First-principles data

PBEsol run on GeTiO4 in Cmmm finished: volume per atom = 9.9 A^3/atom
rev-vdW-DF2 run on ordered W0.25Mo0.75Se0.5Te1.5 in Cm finished: volume per atom = 24.3 A^3/atom